Task: estimate the r²SCAN+rVV10 result for NbNiTe5 [Cmcm].
Answer: mean Bader effective charge Q_B of Ni 0.04 e, mean Bader effective charge Q_B of Nb 1.27 e and mean Bader effective charge Q_B of Te -0.26 e